First-principles data

Formula & Symmetry & Theory & Formation energy [eV per atom] \\
\hline
ScIr4Zn3 & Cmmm & r²SCAN & -0.4 \\